Relaxed structures from a DFT study of these cases:
- the reaction Pd(Me2amd)* + Cl* + H(Me2amd)(g) → Pd(Me2amd)2* + HCl(g) (Me2amd = N,N'-dimethylacetamidinate) at a top Pd atom (originally bonded to 4 Cl) on α-PdCl2(110)
- the reaction Pd(Me2amd)2* → Pd vacancy + Pd(Me2amd)2(g) (Me2amd = N,N'-dimethylacetamidinate) at a top Pd atom (originally bonded to 4 Cl) on α-PdCl2(110)
- the reaction Pd* + 2 Cl* → Pd vacancy + PdCl2(g) at a top Pd atom (originally bonded to 4 Cl) on α-PdCl2(110)
- the reaction Pd* + 2 Cl* + 2 H(Me2amd)(g) → Pd vacancy + Pd(Me2amd)2(g) + 2 HCl(g) (Me2amd = N,N'-dimethylacetamidinate) at a top Pd atom (originally bonded to 4 Cl) on α-PdCl2(110)
- the vacancy left by removing a top Pd atom (originally bonded to 4 Cl) and 2 Cl on α-PdCl2(110)
- the etch reaction PdCl2(s) + 2 H(Me2amd)(g) → Pd(Me2amd)2(g) + 2 HCl(g) (Me2amd = N,N'-dimethylacetamidinate) of bulk PdCl2 (Pnnm)
- a top Pd atom (originally bonded to 4 Cl) carrying 1 Me2amd (the surface has 1 Cl fewer; Me2amd = N,N'-dimethylacetamidinate) on α-PdCl2(110)
- a top Pd atom (originally bonded to 4 Cl) carrying 2 Me2amd (the surface has 2 Cl fewer; Me2amd = N,N'-dimethylacetamidinate) on α-PdCl2(110)

They can include metastable forms and reference structures, such as a clean host or a free molecule. Learned potentials proposed many of the starting structures, and made any amorphous part.

A slab (C8Cl46H18N4Pd24), relaxed in r2SCAN+rVV10 with the first 20 atoms held:
100
Lattice="13.2985 0 0 6.4494 11.6299 0 0 0 30" pbc="T T F"
Cl 9.604 1.729 6
Cl 7.892 4.637 6
Cl 6.179 7.544 6
Cl 17.766 10.452 6
Cl 6.134 1.641 6.928
Cl 4.422 4.548 6.93
Cl 16.008 7.456 6.928
Cl 14.296 10.364 6.93
Pd 11.44 0.853 7.105
Pd 3.921 2.296 7.088
Pd 9.727 3.76 7.105
Pd 15.507 5.203 7.088
Pd 8.015 6.668 7.105
Pd 13.795 8.111 7.088
Pd 6.303 9.575 7.104
Pd 12.083 11.018 7.088
Cl 3.413 0.039 7.16
Cl 1.701 2.946 7.162
Cl 13.287 5.854 7.16
Cl 11.575 8.761 7.162
Cl 11.589 2.894 8.174
Cl 9.879 5.809 8.164
Cl 8.172 8.716 8.16
Cl 6.447 11.623 8.175
Cl 8.539 1.117 9.528
Cl 6.855 4.029 9.528
Cl 5.156 6.939 9.513
Cl 16.708 9.817 9.532
Cl 5.093 1.041 10.317
Cl 14.972 6.842 10.308
Pd 12.761 7.503 10.54
Cl 13.268 9.763 10.478
Pd 11.047 10.417 10.541
Pd 10.378 0.228 10.622
Pd 2.892 1.697 10.624
Pd 8.69 3.15 10.627
Cl 3.399 3.953 10.612
Pd 14.477 4.601 10.625
Cl 12.256 5.245 10.599
Pd 6.998 6.069 10.618
Pd 5.269 8.966 10.621
Cl 8.828 11.072 10.601
Cl 10.553 8.164 10.761
Cl 13.999 2.361 10.982
Cl 10.517 2.252 11.737
Cl 8.838 5.188 11.721
Cl 7.132 8.113 11.703
Cl 18.661 10.996 11.74
Cl 4.075 6.321 12.929
Cl 7.459 0.475 12.981
Cl 5.758 3.398 12.958
Cl 15.611 9.202 12.988
H 12.875 1.734 13.598
Cl 4.148 0.416 13.709
Cl 13.976 6.312 13.674
Pd 11.777 6.855 14.023
Cl 12.211 9.136 14.04
Pd 10.008 9.851 14.017
Pd 7.529 2.483 14.117
Cl 11.496 4.546 14.114
Pd 5.883 5.427 14.051
Pd 17.413 8.299 14.111
Cl 7.844 10.719 14.072
Pd 15.647 11.177 14.172
Cl 9.55 7.564 14.368
C 12.708 1.601 14.666
Pd 2.225 1.327 14.779
Pd 13.859 4.2 14.777
H 12.652 0.534 14.885
H 11.759 2.065 14.942
Cl 7.654 4.509 15.236
Cl 5.961 7.434 15.215
Cl 9.178 1.505 15.421
N 13.81 2.253 15.406
Cl 17.344 10.206 15.43
N 15.559 4.617 15.765
N 3.38 2.558 15.868
H 15.984 6.686 16.044
H 5.411 1.945 16.083
C 3.24 3.836 16.181
H 4.2 0.723 16.439
H 14.324 6.197 16.358
C 4.425 1.782 16.536
C 15.359 5.888 16.467
H 6.952 11.586 16.591
C 13.64 2.104 16.83
H 5.265 3.998 16.9
H 4.382 5.518 16.897
C 4.294 4.451 17.078
C 13.526 0.692 17.344
N 13.589 3.165 17.519
H 15.557 5.796 17.536
H 4.479 2.013 17.602
H 12.502 0.486 17.667
H 4.035 4.301 18.131
H 0.879 0.558 18.209
C 13.421 3.088 18.952
H 12.974 2.159 19.319
H 12.796 3.923 19.272
H 14.394 3.217 19.438

A slab (C8Cl46H18N4Pd24), relaxed in r2SCAN+rVV10 with the first 20 atoms held:
100
Lattice="13.2985 0 0 6.4494 11.6299 0 0 0 30" pbc="T T F"
Cl 9.604 1.729 6
Cl 7.892 4.637 6
Cl 6.179 7.544 6
Cl 17.766 10.452 6
Cl 6.134 1.641 6.928
Cl 4.422 4.548 6.93
Cl 16.008 7.456 6.928
Cl 14.296 10.364 6.93
Pd 11.44 0.853 7.105
Pd 3.921 2.296 7.088
Pd 9.727 3.76 7.105
Pd 15.507 5.203 7.088
Pd 8.015 6.668 7.105
Pd 13.795 8.111 7.088
Pd 6.303 9.575 7.104
Pd 12.083 11.018 7.088
Cl 3.413 0.039 7.16
Cl 1.701 2.946 7.162
Cl 13.287 5.854 7.16
Cl 11.575 8.761 7.162
Cl 11.589 2.893 8.175
Cl 9.879 5.809 8.164
Cl 8.172 8.716 8.159
Cl 6.447 11.623 8.176
Cl 8.538 1.117 9.528
Cl 6.854 4.03 9.529
Cl 5.156 6.94 9.513
Cl 16.705 9.816 9.535
Cl 5.093 1.039 10.317
Cl 14.973 6.839 10.31
Pd 12.763 7.501 10.541
Cl 13.269 9.761 10.48
Pd 11.048 10.414 10.542
Pd 10.376 0.229 10.624
Pd 2.893 1.694 10.627
Pd 8.689 3.151 10.627
Cl 3.4 3.951 10.618
Pd 14.478 4.599 10.629
Cl 12.257 5.243 10.6
Pd 6.998 6.07 10.617
Pd 5.268 8.967 10.621
Cl 8.829 11.07 10.599
Cl 10.554 8.162 10.761
Cl 14 2.358 10.988
Cl 10.517 2.253 11.737
Cl 8.838 5.189 11.719
Cl 7.132 8.114 11.702
Cl 18.657 10.995 11.743
Cl 4.084 6.314 12.933
Cl 7.468 0.466 12.986
Cl 5.769 3.391 12.959
Cl 15.615 9.191 13
H 12.874 1.719 13.607
Cl 4.154 0.41 13.706
Cl 13.978 6.303 13.678
Pd 11.779 6.848 14.023
Cl 12.214 9.128 14.038
Pd 10.012 9.846 14.017
Pd 7.538 2.475 14.121
Cl 11.498 4.539 14.115
Pd 5.894 5.42 14.052
Pd 17.42 8.29 14.119
Cl 7.848 10.716 14.069
Pd 15.653 11.167 14.181
Cl 9.552 7.56 14.368
C 12.712 1.592 14.677
Pd 2.232 1.322 14.777
Pd 13.861 4.192 14.78
H 12.655 0.527 14.901
H 11.765 2.06 14.954
Cl 7.667 4.503 15.236
Cl 5.973 7.427 15.216
Cl 9.186 1.497 15.425
N 13.818 2.245 15.409
Cl 17.345 10.194 15.443
N 15.559 4.609 15.771
N 3.386 2.553 15.868
H 15.971 6.682 16.033
H 5.422 1.95 16.071
C 3.244 3.831 16.182
H 4.219 0.722 16.432
H 14.32 6.181 16.375
C 4.438 1.781 16.529
C 15.36 5.882 16.47
H 6.954 11.582 16.586
C 13.654 2.1 16.835
H 5.274 3.999 16.887
H 4.387 5.517 16.889
C 4.303 4.45 17.071
C 13.602 0.688 17.361
N 13.563 3.165 17.512
H 15.575 5.798 17.537
H 4.497 2.011 17.596
H 12.621 0.477 17.793
H 4.053 4.301 18.126
H 1.046 0.56 18.151
C 13.4 3.106 18.945
H 12.617 3.81 19.233
H 13.151 2.121 19.353
H 14.322 3.454 19.421

A slab (C8Cl46H18N4Pd24), relaxed in r2SCAN+rVV10 with the first 20 atoms held:
100
Lattice="13.2985 0 0 6.4494 11.6299 0 0 0 30" pbc="T T F"
Cl 9.604 1.729 6
Cl 7.892 4.637 6
Cl 6.179 7.544 6
Cl 17.766 10.452 6
Cl 6.134 1.641 6.928
Cl 4.422 4.548 6.93
Cl 16.008 7.456 6.928
Cl 14.296 10.364 6.93
Pd 11.44 0.853 7.105
Pd 3.921 2.296 7.088
Pd 9.727 3.76 7.105
Pd 15.507 5.203 7.088
Pd 8.015 6.668 7.105
Pd 13.795 8.111 7.088
Pd 6.303 9.575 7.104
Pd 12.083 11.018 7.088
Cl 3.413 0.039 7.16
Cl 1.701 2.946 7.162
Cl 13.287 5.854 7.16
Cl 11.575 8.761 7.162
Cl 8.187 8.726 8.14
Cl 11.599 2.901 8.159
Cl 9.874 5.806 8.172
Cl 6.449 11.622 8.175
Cl 5.175 6.909 9.424
Cl 8.547 1.112 9.47
Cl 6.806 3.99 9.539
Cl 16.658 9.782 9.516
Cl 14.974 6.858 10.347
Cl 5.109 1.05 10.402
Pd 5.259 8.933 10.538
Cl 13.271 9.774 10.498
Pd 10.37 0.209 10.57
Pd 2.902 1.711 10.624
Pd 8.679 3.136 10.589
Cl 3.397 3.972 10.581
Pd 14.474 4.613 10.608
Cl 12.25 5.257 10.647
Pd 6.992 6.049 10.572
Pd 12.762 7.515 10.569
Pd 11.054 10.428 10.593
Cl 8.84 11.089 10.648
Cl 10.555 8.174 10.787
Cl 13.996 2.365 10.885
Cl 10.544 2.261 11.644
Cl 7.162 8.123 11.591
Cl 8.803 5.16 11.724
Cl 18.629 10.928 11.686
Cl 4.177 6.45 12.835
Cl 7.534 0.584 12.944
Cl 5.718 3.447 13.04
Cl 15.538 9.211 13.07
H 12.985 1.273 13.221
Cl 13.94 6.27 13.697
Cl 4.257 0.553 14.049
Pd 5.901 5.511 14.06
Pd 11.777 6.971 14.114
Pd 17.394 8.356 14.137
Cl 12.3 9.23 14.074
Pd 10.104 9.964 14.115
Cl 7.939 10.759 14.061
C 12.602 1.294 14.238
H 11.669 1.868 14.232
Pd 7.519 2.546 14.167
Pd 15.6 11.199 14.243
Cl 9.578 7.698 14.41
Cl 11.343 4.717 14.479
H 12.373 0.271 14.557
Pd 2.119 1.285 14.896
N 13.564 1.992 15.071
Cl 6.03 7.563 15.152
Pd 13.567 4.641 15.333
Cl 9.21 1.576 15.432
Cl 7.574 4.539 15.352
Cl 17.127 10.115 15.63
H 16.375 6.745 15.88
N 15.402 4.857 16.096
N 2.926 2.636 16.242
H 14.685 6.802 16.345
C 13.183 2.114 16.396
C 3.019 3.952 16.428
C 15.609 6.25 16.492
H 4.866 1.763 16.559
H 13.048 0.008 16.69
H 4.532 5.46 16.742
N 13.126 3.332 16.81
H 3.487 0.782 17.028
C 3.866 1.803 17.003
H 5.109 3.818 16.956
C 4.263 4.477 17.12
C 12.859 0.923 17.248
H 15.893 6.339 17.544
H 11.81 0.934 17.558
H 3.95 2.145 18.039
H 13.477 0.918 18.147
H 12.017 4.472 18.136
C 12.826 3.741 18.159
H 4.104 4.571 18.199
H 13.706 4.227 18.589
H 12.532 2.902 18.793

A slab (C8Cl46H18N4Pd24), relaxed in r2SCAN+rVV10 with the first 20 atoms held:
100
Lattice="13.2985 0 0 6.4494 11.6299 0 0 0 30" pbc="T T F"
Cl 9.604 1.729 6
Cl 7.892 4.637 6
Cl 6.179 7.544 6
Cl 17.766 10.452 6
Cl 6.134 1.641 6.928
Cl 4.422 4.548 6.93
Cl 16.008 7.456 6.928
Cl 14.296 10.364 6.93
Pd 11.44 0.853 7.105
Pd 3.921 2.296 7.088
Pd 9.727 3.76 7.105
Pd 15.507 5.203 7.088
Pd 8.015 6.668 7.105
Pd 13.795 8.111 7.088
Pd 6.303 9.575 7.104
Pd 12.083 11.018 7.088
Cl 3.413 0.039 7.16
Cl 1.701 2.946 7.162
Cl 13.287 5.854 7.16
Cl 11.575 8.761 7.162
Cl 9.906 5.822 8.133
Cl 8.195 8.732 8.131
Cl 11.587 2.894 8.179
Cl 6.444 11.619 8.183
Cl 6.847 4.032 9.383
Cl 5.153 6.921 9.373
Cl 8.463 1.066 9.491
Cl 16.622 9.764 9.503
Cl 5.062 1.022 10.432
Cl 14.942 6.822 10.417
Pd 8.658 3.138 10.508
Cl 3.367 3.931 10.494
Pd 7.015 6.076 10.457
Pd 5.238 8.934 10.507
Cl 13.225 9.737 10.462
Pd 10.304 0.18 10.577
Pd 12.73 7.482 10.624
Pd 11.014 10.397 10.634
Pd 2.859 1.676 10.668
Pd 14.446 4.579 10.661
Cl 12.235 5.228 10.787
Cl 10.524 8.145 10.805
Cl 8.804 11.059 10.812
Cl 13.958 2.335 10.977
Cl 7.151 8.121 11.543
Cl 8.864 5.201 11.552
Cl 10.426 2.219 11.671
Cl 18.578 10.913 11.688
Cl 6.035 3.521 12.737
Cl 4.302 6.479 12.723
Cl 7.316 0.402 13.024
Cl 15.44 9.078 13.044
H 2.677 3.422 13.219
H 12.345 1.331 13.387
Pd 5.899 5.433 14.045
Cl 13.805 6.062 14.131
Cl 3.825 0.414 14.231
Pd 7.366 2.37 14.232
C 2.954 3.675 14.241
Pd 11.592 6.765 14.224
Pd 17.198 8.171 14.238
Cl 12.043 9.061 14.163
Cl 11.121 4.505 14.347
H 3.004 4.762 14.324
Cl 9.374 7.479 14.344
Pd 9.819 9.77 14.257
C 12.035 1.202 14.42
Cl 7.608 10.447 14.38
Pd 15.248 10.932 14.405
H 3.94 3.253 14.455
H 11.944 0.132 14.631
H 11.061 1.677 14.57
Pd 1.613 1.136 14.834
Pd 13.369 3.788 14.784
N 1.974 3.117 15.17
N 13.037 1.833 15.282
Cl 7.448 4.372 15.403
Cl 5.713 7.305 15.399
Cl 8.595 1.16 15.79
Cl 16.692 9.788 15.822
H 15.549 5.503 16.174
C 2.322 3.368 16.536
H 19.334 11.193 16.531
C 12.719 1.716 16.677
C 15.888 4.793 16.924
H 3.661 4.946 17.091
C 12.733 0.343 17.273
N 2.392 2.363 17.309
N 12.473 2.795 17.296
H 11.805 0.147 17.815
H 15.378 5.016 17.863
H 0.259 0.29 17.989
C 2.739 2.59 18.697
C 12.151 2.719 18.706
H 3.701 3.103 18.804
H 11.181 2.235 18.867
H 12.092 3.728 19.111
H 2.808 1.63 19.208
H 1.985 3.199 19.211
H 12.897 2.154 19.278

A slab (C8Cl46H18N4Pd24), relaxed in r2SCAN+rVV10 with the first 20 atoms held:
100
Lattice="13.2985 0 0 6.4494 11.6299 0 0 0 30" pbc="T T F"
Cl 9.604 1.729 6
Cl 7.892 4.637 6
Cl 6.179 7.544 6
Cl 17.766 10.452 6
Cl 6.134 1.641 6.928
Cl 4.422 4.548 6.93
Cl 16.008 7.456 6.928
Cl 14.296 10.364 6.93
Pd 11.44 0.853 7.105
Pd 3.921 2.296 7.088
Pd 9.727 3.76 7.105
Pd 15.507 5.203 7.088
Pd 8.015 6.668 7.105
Pd 13.795 8.111 7.088
Pd 6.303 9.575 7.104
Pd 12.083 11.018 7.088
Cl 3.413 0.039 7.16
Cl 1.701 2.946 7.162
Cl 13.287 5.854 7.16
Cl 11.575 8.761 7.162
Cl 0.023 0.006 8.142
Cl 9.909 5.823 8.129
Cl 11.596 2.902 8.168
Cl 8.164 8.712 8.17
Cl 6.82 4.008 9.396
Cl 16.691 9.813 9.423
Cl 8.483 1.067 9.484
Cl 5.018 6.874 9.503
Cl 5.084 1.028 10.348
Cl 13.258 9.744 10.427
Pd 10.381 0.221 10.503
Pd 8.668 3.143 10.486
Pd 6.932 6.045 10.494
Cl 14.966 6.842 10.506
Pd 5.228 8.936 10.522
Cl 3.391 3.929 10.555
Pd 11.042 10.404 10.576
Pd 2.882 1.677 10.652
Pd 14.481 4.591 10.74
Pd 12.756 7.498 10.666
Cl 8.823 11.049 10.697
Cl 10.54 8.156 10.791
Cl 12.268 5.247 10.908
Cl 13.986 2.344 10.98
Cl 8.845 5.228 11.481
Cl 18.725 11.003 11.54
Cl 10.495 2.251 11.615
Cl 7.04 8.045 11.661
Cl 7.574 0.511 12.941
Cl 6.026 3.507 12.887
Cl 15.838 9.295 12.91
Cl 4.084 6.287 12.965
H 10.668 4.514 13.276
Cl 4.102 0.468 13.768
H 12.092 0.947 13.751
Cl 12.323 9.165 13.939
Pd 10.11 9.849 14.117
Cl 2.534 3.405 14.343
C 10.35 4.404 14.311
Cl 14.075 6.287 14.338
Cl 7.899 10.49 14.318
Pd 1.911 1.169 14.394
Pd 7.159 2.224 14.43
H 9.331 4.792 14.398
Pd 5.405 5.106 14.44
Pd 15.284 10.922 14.445
H 10.355 3.336 14.542
Pd 11.875 6.912 14.497
Cl 9.63 7.626 14.545
Pd 16.953 7.989 14.458
C 12.276 0.838 14.818
H 18.859 11.403 15.038
N 11.291 5.126 15.143
N 13.384 1.704 15.184
H 11.372 1.173 15.343
Pd 14.277 4.424 15.737
Cl 6.771 3.955 15.928
Cl 8.296 0.937 15.995
Cl 4.766 6.68 16.017
Cl 16.537 9.703 15.97
C 11.624 4.732 16.355
C 13.761 1.713 16.494
H 9.84 3.519 16.57
N 14.347 2.804 16.933
N 12.765 5.196 16.893
H 6.937 11.25 16.928
C 10.72 3.817 17.131
C 13.457 0.55 17.395
H 12.373 0.471 17.524
H 11.262 2.926 17.46
H 10.385 4.338 18.031
H 2.671 2.095 18.065
C 1.85 2.813 18.147
H 2.281 3.804 18.271
C 12.919 5.118 18.331
H 0.617 0.641 18.375
H 13.895 5.518 18.6
H 12.835 4.104 18.741
H 12.165 5.744 18.821
H 14.566 2.582 19.043

A molecule (C8H18N4Pd), relaxed in r2SCAN+rVV10:
31
C8H18N4Pd
Pd -0.001 0.001 0.001
N 1.175 1.394 -0.933
C 2.542 1.808 -0.761
C 0.674 1.055 -2.117
C 1.334 1.31 -3.433
N -0.472 0.403 -1.952
C -1.087 -0.361 -3.004
H 2.684 2.146 0.266
H 2.798 2.646 -1.418
H 3.262 0.999 -0.95
H 0.598 1.399 -4.23
H 2 0.479 -3.686
H 1.935 2.217 -3.402
H -1.269 0.251 -3.895
H -0.49 -1.231 -3.309
H -2.054 -0.726 -2.659
N -1.175 -1.392 0.935
C -2.536 -1.822 0.758
C -0.675 -1.053 2.119
C -1.33 -1.313 3.436
N 0.47 -0.397 1.953
C 1.077 0.378 3.001
H -2.669 -2.171 -0.265
H -2.788 -2.656 1.422
H -3.265 -1.019 0.935
H -1.969 -0.47 3.712
H -0.588 -1.437 4.224
H -1.954 -2.204 3.397
H 1.218 -0.213 3.913
H 2.062 0.709 2.674
H 0.495 1.271 3.266

A molecule (C8H18N4Pd), relaxed in r2SCAN+rVV10:
31
C8H18N4Pd
Pd 0.001 0 0
N -0.247 -0.691 -1.911
C -1.377 -0.771 -2.798
C 0.921 -0.173 -2.275
C 1.322 0.143 -3.68
N 1.66 0.075 -1.199
C 2.821 0.922 -1.235
H -2.168 -1.342 -2.315
H -1.786 0.215 -3.06
H -1.124 -1.288 -3.73
H 0.818 -0.51 -4.39
H 2.399 0.043 -3.81
H 1.054 1.175 -3.925
H 2.577 1.976 -1.43
H 3.329 0.872 -0.273
H 3.536 0.596 -1.999
N 0.244 0.692 1.912
C 1.369 0.791 2.803
C -0.922 0.171 2.275
C -1.326 -0.142 3.68
N -1.659 -0.082 1.198
C -2.81 -0.943 1.23
H 1.768 -0.188 3.102
H 2.168 1.337 2.305
H 1.116 1.345 3.714
H -1.084 -1.182 3.918
H -2.398 -0.014 3.816
H -0.802 0.493 4.391
H -3.503 -0.665 2.031
H -3.35 -0.855 0.287
H -2.545 -2 1.366
